PBEsol predicts that Si: silicon with 4 C added, structure aa2eb8 has an E_rel (start = 0) of 0.58 eV. r²SCAN predicts that AuAs4 in P21/c has a ρ of 7.30 g/cm^3, an E_compound − E_competing phases of 46 meV/atom, an energy of cohesion of 2.96 eV atom⁻¹ and an electronic DOS g(EF) of 0.27 per eV per atom.